First-principles data

Crystal, Functional, Result
"substitutional As on Ge site 6 of plane 4, with 2 Ge and 2 Si nearest neighbors, in wide sample 6 of an amorphous Ti0.50(Si,Ge)0.50 contact to Si0.5Ge0.5", "r2SCAN (VASP, unrelaxed, k points: 3)", "segregation energy relative to the bulk -0.61 eV; change in electron barrier height (ΔΦB,n) -0.456 eV"
oxygen on a monolayer of Re on Ru(0001) at +4% strain, the mean of r2SCAN and BEEF-vdW, adsorption energy E_ads of O at 1/4 monolayer -3.68 eV; work function at 1/4 ML relative to the clean surface 0.02 eV; ΔE for exchanging the top two layers in the presence of oxygen 0.020 eV atom⁻¹
"selenium dopant replacing silicon at site 8 of atomic plane 5 (coordinated by 4 Si) at the interface between silicon and amorphous Ti0.50Si0.50, wide sample 1", "r2SCAN (our DFT code, on VASP's structure)", "segregation energy relative to the bulk -0.22 eV; change in electron barrier height (ΔΦB,n) -0.309 eV"
oxygen on a monolayer of Co on Ni on Co(0001) at +2% strain, "r2SCAN (our DFT code, four layers)", adsorption energy E_ads of O at 1/4 monolayer -3.03 eV; adsorption energy E_ads of the O added between 1/4 and 1/2 ML -1.93 eV
Σ9(221) copper grain boundary containing an interstitial carbon impurity at position 3, "r2SCAN (VASP, on a learned potential's structure, cutoff ev: 450, mesh ang: 32)", grain boundary segregation energy per defect -0.36 eV
oxygen on Tc(0001) at -3% strain, "HSE06 (our DFT code, free layers: 3, k points: 12, layers: 7)", adsorption energy E_ads of O at 1/4 monolayer -3.55 eV; work function at 1/4 ML relative to the clean surface 0.36 eV
second structural variant of the Σ9(221) Mo boundary, "LDA (CP2K, unrelaxed, basis: double-ζ polarised, grid ry: 600, mesh ang: 28, reach ang: 12, transmission mesh ang: 130)", specific resistance γR 0.953 fΩ m²
Ru (11-23) grain boundary with O at interstitial site 1, "r2SCAN (CP2K, on a learned potential's structure, mesh ang: 28, transmission mesh ang: 130)", specific resistance γR 0.655 fΩ m²
a (20-21) grain boundary in Ru with O in hole 1 and C for its roomy atom and S for its tight atom, "LDA (CP2K, on a learned potential's structure)", specific resistance γR 1.018 fΩ m²
Σ17(223) grain boundary in Cu with substitutional S at the loose site, "r2SCAN (our DFT code, on a learned potential's structure)", specific resistance γR 0.52 fΩ m²
Σ = 5 (210) boundary in molybdenum containing sulfur in interstitial void 1, "LDA (Quantum ESPRESSO, on a learned potential's structure)", grain boundary segregation energy per defect -2.54 eV; GB energy 0.26 J m⁻²
"Al for Ge in plane 3 (site 4, with 3 Ge and 1 Si as neighbours) at a contact of amorphous Ti0.62(Si,Ge)0.38 on Si0.5Ge0.5, sample 2", "HSE06 (our DFT code, unrelaxed, k points: 2)", "segregation energy relative to the bulk -0.65 eV; change in electron barrier height (ΔΦB,n) 0.574 eV"
Σ = 13 (320) boundary in copper, DFT (r2SCAN), GB energy 0.85 J m⁻²; excess volume 0.282 Å; specific resistance γR 0.121 fΩ m²
O on Ru(0001) exposed to 1.5 L O2 at 200 K, r2SCAN (VASP), adsorption energy of the last-adsorbed oxygen atoms -3.03 eV; integral adsorption energy per O atom -2.88 eV
free H2FSi-OCH3, CCSD(T) at the basis limit, E(products) − E(reactants) for reaction with one F atom -1.682 eV
O on Ir(111) exposed to 30 L O2 at 200 K, kinetic Monte Carlo on the mean of r2SCAN and BEEF-vdW, oxygen coverage 0.52 ML